InB₄P₅ in Imm2, No. 44
functional: LDA
electronic DOS in a window of about ±0.2 eV centered on the Fermi energy: 0.120 states/eV per atom

RuCu₂ in I4/mmm, No. 139
functional: r²SCAN
electronic DOS in a window of about ±0.2 eV centered on the Fermi energy: 0.763 states/eV per atom
avg. Fermi velocity v_F: 4.395 10⁵ m/s
unscreened plasma energy averaged over polarisation directions: 6.551 eV
intraband plasma frequency ω_p (E ∥ ab): 7.499 eV
unscreened plasma frequency along c: 4.038 eV
bulk resistivity × MFP, directional mean: 6.446 10⁻¹⁶ Ω m²